RPBE//rev-vdW-DF2 gives HF(ads) → F(ads) + H(ads) on Rh(111) with 11.9 F atoms per nm² preadsorbed (1.01 nm² of surface per periodic cell) (remark: the barrier may be too high, as the path starts above the reactants' lowest state; a lower path, on which other bonds change too, may exist; only an estimate, as no saddle converged; it binds differently on the clean surface) an energy of the transition state less that on the clean surface, both relative to the gas of 2.03 eV. r2SCAN+rVV10//rev-vdW-DF2 predicts that the reaction N2H4* → NH2NH* + H* on Mo(110) precovered with 1.1 C6H6 per nm² (1.75 nm² cell) (remark: the same calculation in rev-vdW-DF2 missed its lab check on clean surfaces' barriers; the clean surface's cell may differ in width) has an energy of the transition state less that on the clean surface, both relative to the gas of 0.12 eV. RPBE//rev-vdW-DF2 gives the Si2H6* → 2 SiH3* step on the Si-terminated Mo3Si(110) surface at a precoverage of 3.0 CO per nm² (1.35 nm² of surface per periodic cell) (remark: the clean surface's value is doubtful) an energy of the transition state less that on the clean surface, both relative to the gas of 0.08 eV. optB88-vdW//rev-vdW-DF2 predicts that the reaction HCOOH* → COOH* + H* on Ru(10-15) precovered with 1.2 DMPD per nm² (1.69 nm² cell, dmpd: 2,4-dimethylpentadienyl) (remark: the same calculation in rev-vdW-DF2 missed its lab check on clean surfaces' barriers; the clean surface was searched harder than the layer; the clean surface's cell may differ in width; the clean surface's value is doubtful) has an energy of the transition state less that on the clean surface, both relative to the gas of 0.17 eV. rev-vdW-DF2 gives the surface reaction CH3OH(ads) → CH2OH(ads) + H(ads) on Cp-covered Ir(111) (1.9 Cp nm⁻²) (1.61 nm² of surface per periodic cell) (remark: this method missed its lab check on clean surfaces' barriers; the layer has a lower arrangement that the search missed; it binds differently on the clean surface; the clean surface's cell may differ in width) an energy of the transition state less that on the clean surface, both relative to the gas of 0.17 eV. r2SCAN+rVV10//rev-vdW-DF2 predicts that the reaction Co(acac)2* → Co(CH3C(O)CHC(CH2)O)(acac)* + H* on Co/Si-terminated CoSi(100) precovered with 6.4 Cl per nm² (1.56 nm² cell, acac: acetylacetonate) (remark: the same calculation in rev-vdW-DF2 missed its lab check on clean surfaces' barriers; the energy of spin polarization is rev-vdW-DF2's; the slab's lower magnetic state isn't used; may be off by tenths of an eV, from the treatment of spin; may be bound too weakly, as this method favours another spin; it binds differently on the clean surface) has an energy of the transition state less that on the clean surface, both relative to the gas of 2.46 eV.